First-principles data

* distorted perovskite calcium hafnium sulfide, (010) surface, outermost layer S, subsurface Hf, from the bulk band edges: DFT-r2SCAN E$_{vac}$ − E$_{CBM}$ 4.67 eV
* CsNb$_{4}$Br$_{11}$ [Pmma], point defect H$_\text{i}$, under the most favorable growth conditions for the defect: r2SCAN+rVV10 with HSE06 band edges defect formation energy ΔH$_{D}$,q (q = +1, E$_{F}$ = E$_{V}$) 1.00 eV, defect formation energy ΔH$_{D}$,q (q = 0, E$_{F}$ = E$_{V}$) 1.18 eV, defect formation energy ΔH$_{D}$,q (q = -1, E$_{F}$ = E$_{V}$) 2.39 eV
* molybdenum dinitride [P$\bar{6}$m2], (10$\bar{1}$0) surface, outermost layer Mo, subsurface 2 N, from the bulk band edges: DFT-r2SCAN E$_{vac}$ − E$_{CBM}$ 3.51 eV
* CaPtF6 [P-31c], (11-20) surface, ending in F over 2 F, from the bulk band edges: DFT-r2SCAN E$_{vac}$ − E$_{CBM}$ 4.99 eV
* filled skutterudite UFe₄P₁₂, (3 1 0) facet, P termination above 2 P, 2 Fe (out of UFe₂), 2 P, P and P, from the bulk band edges: DFT-r2SCAN VBM depth below vacuum 5.15 eV
* indium monoxide [I4/mmm], (101) surface, outermost layer O, subsurface In: DFT-r2SCAN surface relaxation Δz of the outer O atoms (relative to the slab center, outward positive) -0.07 angstrom
* monoclinic NaSbS2 [C2/c], self-trapped electron: DFT-r2SCAN (remark: no self-trapped carrier was found) polaron binding energy 0.00 eV
* KErW2O8 [C2/c], (001) surface, ending in O over O, O and O, from the bulk band edges: DFT-r2SCAN (remark: 4f levels left out) VBM depth below vacuum 7.84 eV
* Rb2Li14Pb3O14 [Immm], Pb on Li's site, site 16o at 0.23 0.34 0.13: r2SCAN with HSE06 band edges (remark: further charges may be stable) PL band width W(300 K) for electron capture by the +3 state 0.61 eV
* Cu$_{2}$InBSe$_{4}$ [I$\bar{4}$], (101) surface, outermost layer Se, subsurface B, from the bulk band edges: DFT-HSE06 VBM depth below vacuum 5.80 eV
* aluminum nitride, Ga$_\text{Al}$-C$_\text{N}$ complex: DFT-r2SCAN (remark: C_N–Ga_Al(+5) may not be converged) metastable (4+/5+) thermodynamic transition level above the valence band edge -0.40 eV
* A-lanthana, point defect La$_\text{i}$, under the most favorable growth conditions for the defect: r2SCAN with HSE06 band edges (remark: further charges may be stable) defect formation energy ΔH$_{D}$,q (q = +4, E$_{F}$ = E$_{V}$) -7.86 eV, defect formation energy ΔH$_{D}$,q (q = +3, E$_{F}$ = E$_{V}$) -7.34 eV, defect formation energy ΔH$_{D}$,q (q = +2, E$_{F}$ = E$_{V}$) -3.38 eV
* ordered Hf$_{0.5}$Zr$_{0.5}$O$_{2}$ [Pc], Si$_\text{Hf}$-Sc$_\text{Hf}$ complex, ordered arrangement of the alloy atoms: DFT-HSE06 (-/0) thermodynamic transition level above the valence band edge 1.23 eV, (-/0) thermodynamic transition level below the conduction band edge 4.35 eV
* CeAu4Cd2 [I4/mmm], (101) surface, ending in half a plane of Ce over Cd: DFT-r2SCAN mean of the two principal surface stresses (tension positive) 0.9 N/m
* calcium orthostannate [Pbam], point defect La$_\text{Ca}$, under the most favorable growth conditions for the defect: r2SCAN with HSE06 band edges energy of defect formation with the Fermi level at the gap centre -0.43 eV
* Ba$_{4}$Sb$_{6}$O$_{19}$ [I23], point defect F$_\text{O}$, 2a site, fractional coordinates 0, 0, 0, growth limit where the defect forms most readily: r2SCAN with HSE06 band edges energy of defect formation with the Fermi level at the gap centre -1.41 eV
* Tm$_{6}$ReO$_{12}$ [R$\bar{3}$], (21$\bar{3}$4) surface, outermost layer O (out of Tm$_{6}$ReO$_{12}$), subsurface Tm$_{6}$ReO$_{11}$ (out of Tm$_{6}$ReO$_{12}$) and Tm$_{6}$ReO$_{12}$: DFT-r2SCAN surface relaxation Δz of the outer O atoms (relative to the slab center, outward positive) -0.06 angstrom
* BaAl$_{2}$(P$_{2}$O$_{7}$)$_{2}$ [P$\bar{1}$], point defect H$_\text{i}$, under the most favorable growth conditions for the defect: r2SCAN with HSE06 band edges defect formation energy ΔH$_{D}$,q (q = +1, E$_{F}$ = E$_{V}$) -2.02 eV, defect formation energy ΔH$_{D}$,q (q = -1, E$_{F}$ = E$_{V}$) 6.46 eV, defect formation energy ΔH$_{D}$,q (q = -2, E$_{F}$ = E$_{V}$) 14.62 eV
* scheelite-type CaZnF$_{4}$, (001) surface, outermost layer 2 F, subsurface CaZn, from the bulk band edges: DFT-r2SCAN E$_{vac}$ − E$_{CBM}$ 2.95 eV
* CrTiMoO$_{6}$ [P4$_{2}$nm], (100) surface, outermost layer 3 O, subsurface CrTiMo: r2SCAN+U local magnetic moment of the topmost Cr atoms 2.35 μB, local magnetic moment of the topmost Mo atoms 0.46 μB
* In$_{2}$VO$_{5}$ [Pna2$_{1}$], (100) surface, outermost layer 2 O, subsurface InV: r2SCAN+U local magnetic moment of the topmost V atoms 0.74 μB
* MgZr$_{2}$O$_{5}$ [Cmcm], (100) surface, outermost layer MgZr$_{2}$O$_{5}$, subsurface MgZr$_{2}$O$_{5}$: DFT-r2SCAN surface relaxation Δz of the outer Mg atoms (relative to the slab center, outward positive) -0.20 angstrom, surface relaxation Δz of the outer Zr atoms (relative to the slab center, outward positive) -0.07 angstrom
* Pd$_{3}$Si [Pnma], dilute point defect B$_\text{Si}$: DFT-r2SCAN ΔH$_{soln}$ (at solute saturation) 0.25 eV, relaxation volume ΔV$_{rel}$ -6.2 Å³ per solute atom
* ordered W$_{0.75}$Mo$_{0.25}$Se$_{2}$ [P$\bar{6}$m2], (0001) surface, outermost layer Se, subsurface W, Se, Se, W, Se, Se and W, from the bulk band edges: r2SCAN+rVV10 E$_{vac}$ − E$_{CBM}$ 4.01 eV